| Compound | Symmetry | Case | experiment | Method | Remark | Result |
|---|---|---|---|---|---|---|
| WMoSe2Te2 | P-6m2 | - | - | rev-vdW-DF2 | - | lattice constant a 3.418 Å; lattice constant c 13.55 Å; density 8.390 g/cm³; mean distance to the nearest neighbour 2.643 Å |
| 4H-SiC | P63mc | - | a = 3.08 Å (4H, may contain about 1 at% Al, X-ray diffraction), density = 3.19 g/cm³ (4-layer polytype, ceramic, sintered, mixed 4H/6H, powder with 0.22 wt% O) | PBE | - | lattice constant a 3.093 Å; lattice constant c 10.13 Å; density 3.174 g/cm³; mean distance to the nearest neighbour 1.894 Å |
| TiMnSn | P321 | - | - | PBE | - | lattice constant a 7.531 Å; lattice constant c 3.125 Å |
| Se5S | P1 | -2% uniaxial deformation along [001] | - | r2SCAN+D3(BJ) | doubtful | lattice constant a 4.400 Å |